{"compound": "Os4CaKP4", "space_group": "P4/mmm, no. 123", "method": "r2SCAN+rVV10", "mean atomic volume [Å^3/atom]": 18.0}